Computed values

r²SCAN+SOC run on BaYPd2Ga2 (P-3m1), (11-20)-oriented surface, 6.8 Å film (remark: doubtful: it includes the strain energy of another functional's geometry) finished: surface energy = 1.02 J/m²
r²SCAN run on CuZnOS (P3m1), (11-20) surface, 10.0 Å film finished: electronic DOS in a window of about ±0.2 eV centered on the Fermi energy = 0.504 states/eV per atom
DFT-LDA run on InAlB2P4 (Pmm2) finished: calculated width of the largest electronic gap close to EF = 0.367 eV, calculated gap between the highest occupied and lowest unoccupied levels = 0.367 eV
mTASK run on β-PbO2, (110)-oriented surface, 10.6 Å film finished: calculated minimum vertical band gap = 0.576 eV
r²SCAN run on Zn3AsCl3 (Pm), neutral Zn vacancy (V_Zn) (site 2 of 3), 28-atom cell finished: mean outward displacement of first-shell atoms from the defect site = -0.247 angstrom, largest displacement of a host atom = 1.613 angstrom
PET-OMat-S (machine-learned potential) run on SrSnO3 (Imma), Ba on the Sr site (Ba_Sr), 1 in 6 finished: substitution energy E_sub = 0.32 eV
HSE run on ZrAg4 (Immm), (001)-oriented surface, 14.5 Å film finished: work function Φ = 3.39 eV
WC run on SnGe4SiN8 (F-43m), neutral Ge antisite on the N site (Ge_N) (next to 3 Ge and 1 Si), 28-atom cell, from the pure elements (remark: doubtful: it includes the strain energy of another functional's geometry) finished: E_form = 6.19 eV